PBE+D3(BJ) predicts that tetragonal BaO2 (I4/mmm) (pressure: 2.5 GPa) has a harmonic mean of the directional hole effective masses of 2.838 m₀.

PBEsol predicts that fluorite CeO2 (+1% [111] uniaxial strain) (remark: doubtful) has a harmonic mean of the directional hole effective masses of 1.350 m₀.

TPSS gives zinc-blende BP (pressure: 8 GPa) a harmonic mean of the directional hole effective masses of 0.288 m₀.

mBJ gives rock-salt LiI ((001) biaxial strain, ε = +0.75%) a harmonic mean of the directional hole effective masses of 0.794 m₀.

LDA predicts that BAlN2 (R3m) (remark: doubtful) has a harmonic mean of the directional hole effective masses of 0.706 m₀.

PBE predicts that zinc-blende BeSe ((001) biaxial strain, ε = -2.25%) has a harmonic mean of the directional hole effective masses of 0.351 m₀.

PBEsol gives NaCl-type BaSe a harmonic mean of the directional hole effective masses of 0.456 m₀, a polycrystalline shear modulus in the Voigt-Reuss-Hill approximation of 22.79 GPa, a Hill Young's modulus E_H of 57.55 GPa, a C11 of 93.53 GPa and a C12 of 13.78 GPa.

r²SCAN gives BN (F-43m) (pressure: 4 GPa) a harmonic mean of the directional hole effective masses of 0.502 m₀.

vdW-DF-C09 predicts that HfPtSi (F-43m) (+2.4% biaxial strain parallel to (001), zero out-of-plane strain) has a harmonic mean of the directional hole effective masses of 0.416 m₀, a strain-induced change in total energy of 25.25 meV/atom and a mean in-plane stress (negative in compression) of 8.542 GPa.

r²SCAN gives Cs2SnBr2Cl4 (I4/mmm) (remark: doubtful) a harmonic mean of the directional hole effective masses of 1.480 m₀.

r²SCAN predicts that galena (PbS) (Fm-3m) has a harmonic mean of the directional hole effective masses of 0.143 m₀. Experiment gives it a hole mass of 0.1 m_e (halite, density-of-states).

TASK predicts that rock-salt CsF (pressure: 1 GPa) has a harmonic mean of the directional hole effective masses of 1.878 m₀.